Calculated properties

crystal & space group & system & method & remark & γ_surf [J/m^2] \\
\hline
(100) tetragonal Ca₂BeN₂ surface & I4/mmm & slab thickness = 5.3 Å & PET-MAD-S 1.6 (machine-learned potential) & - & 1.76 \\
(101̄0) rhombohedral BaPd₂Au surface & R3̄m & slab thickness = 8.0 Å & HISS & doubtful: it includes the strain energy of another functional's geometry & 0.93 \\
(001) ullmannite-type IrBiSe surface & - & slab thickness = 12.6 Å & PET-OMAD-S+D3(BJ) (machine-learned potential) & - & 1.57 \\
(010) orthorhombic Pd₄Au₃ surface & Immm & slab thickness = 5.9 Å & GGA-PBEsol & - & 1.71 \\